Computed values

Ba3NiRu2Ir3Sb2As4 [P1]
functional: PET-OMat-S (machine-learned potential)
transverse speed of sound in a polycrystal: 1.849 km/s
elastic Debye temperature: 216.7 K